First-principles data

formula & symmetry & system & functional & result \\
\hline
BaMg₂P₂O₈ & No. 147 & -3% biaxial strain in the (0001) plane & DFT (PBEsol) & V/N 14.8 A^3/atom \\
Ti₃Ga₄ & No. 71 & +1% uniaxial strain along [100] & r2SCAN meta-GGA & length of lattice vector a 3.101 angstrom; length of lattice vector b 4.056 angstrom; lattice constant c 17.59 angstrom; calculated density 6.341 g/cm³; average nearest-neighbor distance ⟨dNN⟩ 2.554 angstrom; shortest Ga–neighbor distance in the first coordination shell 2.403 angstrom \\
Ti₃V₃C₄ & No. 156 & - & r2SCAN meta-GGA & formation energy from the elements -0.66 eV/atom \\
Fe₂Pd₁₂ZnHg & No. 139 & no spin & DFT (PBEsol) & near-Fermi-level density of states (DOS, window half-width ≈ 0.4 eV) 1.538 states/eV per atom; energy relative to the ferromagnetically initialized state 1261 meV per Fe atom \\